Calculated properties

NaPb$_2$LaSe$_4$ (P2/m, no. 10) by r2SCAN+rVV10 shifted to the HSE06 gap => calculated absorption onset energy minus bandgap 0.61 eV, direct optical absorption onset E$_{onset}$ at 10 μm⁻¹ 3.00 eV, optical absorption coefficient for vertical transitions at a wavelength of 589 nm 0.26 per μm, ideal solar cell efficiency η (thickness L = 0.5 μm, direct absorption) 12.7 %